[r2SCAN+rVV10] unsupported (011) nanosheet comprising 8 cationic layers of orthorhombic Pca21-ZrO2, P_s along c, 1 × (F⁻ adsorbed on the + face, F replacing O on the − face) per cell of area 38 Å² (remark: not checked against measurements): mean metal–ligand bond distance ⟨d⟩ in metal layer 1 numbered from the positive polar face = 2.084 Å, mean metal–ligand bond distance ⟨d⟩ in metal layer 2 numbered from the positive polar face = 2.142 Å, mean metal–ligand bond distance ⟨d⟩ in metal layer 3 numbered from the positive polar face = 2.151 Å, mean metal–ligand bond distance ⟨d⟩ in metal layer 4 numbered from the positive polar face = 2.148 Å, mean metal–ligand bond distance ⟨d⟩ in metal layer 5 numbered from the positive polar face = 2.147 Å, mean metal–ligand bond distance ⟨d⟩ in metal layer 6 numbered from the positive polar face = 2.145 Å
[r2SCAN+rVV10] unsupported (111) nanosheet comprising 5 cationic layers of orthorhombic Pca21-HfO2, polar axis along c, 4 H2O adsorbed on each surface per 45 Å² cell (remark: not checked against measurements): mean metal–ligand bond distance ⟨d⟩ in metal layer 1 numbered from the positive polar face = 2.117 Å, mean metal–ligand bond distance ⟨d⟩ in metal layer 2 numbered from the positive polar face = 2.121 Å, mean metal–ligand bond distance ⟨d⟩ in metal layer 3 numbered from the positive polar face = 2.122 Å, mean metal–ligand bond distance ⟨d⟩ in metal layer 4 numbered from the positive polar face = 2.121 Å, mean metal–ligand bond distance ⟨d⟩ in metal layer 5 numbered from the positive polar face = 2.125 Å
[r2SCAN+rVV10] t-Hf0.5Zr0.5O2 (100) slab in vacuum (P42/nmc, 7 cation layers), indexing cell: 3.6 × 3.6 × 5.2 Å, cation order: alternating Hf/Zr planes, adsorbates: none (remark: not checked against measurements; the film left that phase as it relaxed, and what it became depends on the search): mean cation–anion bond length in cation layer 1 (numbered from the surface, average of the two faces) = 2.111 Å, mean cation–anion bond length in cation layer 2 (numbered from the surface, average of the two faces) = 2.149 Å, mean cation–anion bond length in cation layer 3 (numbered from the surface, average of the two faces) = 2.110 Å, mean cation–anion bond length in cation layer 4 (numbered from the surface, average of the two faces) = 2.172 Å
[r2SCAN+rVV10] freestanding (001)-oriented brookite (Pbca) TiO2 film 6 cation layers thick, indices referred to a 9.2 × 5.4 × 5.1 Å cell, 2 O adsorbed as peroxide per 50 Å² surface cell on each side (remark: not checked against measurements): mean metal–ligand bond distance ⟨d⟩ in metal layer 1 numbered from the termination with the higher vacuum level = 1.923 Å, mean metal–ligand bond distance ⟨d⟩ in metal layer 2 numbered from the termination with the higher vacuum level = 1.942 Å, mean metal–ligand bond distance ⟨d⟩ in metal layer 3 numbered from the termination with the higher vacuum level = 1.944 Å, mean metal–ligand bond distance ⟨d⟩ in metal layer 4 numbered from the termination with the higher vacuum level = 1.945 Å, mean metal–ligand bond distance ⟨d⟩ in metal layer 5 numbered from the termination with the higher vacuum level = 1.942 Å, mean metal–ligand bond distance ⟨d⟩ in metal layer 6 numbered from the termination with the higher vacuum level = 1.954 Å